Calculated properties

[r2SCAN] Sc4RuCu2In (space group R-3m): density of states at the Fermi energy = 0.57 per eV per atom
[r2SCAN+rVV10] Ta3NbMoS10 (space group R3m): density of states at the Fermi energy = 0.12 per eV per atom
[r2SCAN] Ir2ZnGe (space group P4/mmm): density of states at the Fermi energy = 0.33 per eV per atom
[r2SCAN] Sc5Ni2Te2 (space group Pnma): density of states at the Fermi energy = 0.66 per eV per atom